Sc3VRu4 (space group No. 123), niobium-for-scandium substitution (Nb_Sc) (14-fold site), 1 in every 12 substituted by PET-OMAD-S (machine-learned potential) -> energy of substitution -0.02 eV
PtGaSi (space group No. 216), antimony-for-silicon substitution (SbSi), 1 in every 8 substituted by PBEsol -> D(E) averaged from about 0.4 eV below to about 0.4 eV above EF 0.292 states/eV per atom